* Si dangling bond (backed by two O and one Si) with P in place of the Si near the interface of SiO2 on Si(001) (model 2), 0.9 Å into the a-SiO2 from interface 1: HISS (remark: one site in one model; the defect moves or rebonds away from this site; not checked against measurements) passivation reaction energy (negative if exothermic) exchanging atoms with black P and Si (Fermi level at mid-gap of Si) 2.12 eV